Computed values

compound & case & method & high-frequency dielectric constant used as input to AMSET \\
\hline
tetradymite Bi2Te2S & temperature: 600, bands: hse06, carriers: holes, doping: 19 & perturbation theory (r2SCAN) & 17.7 \\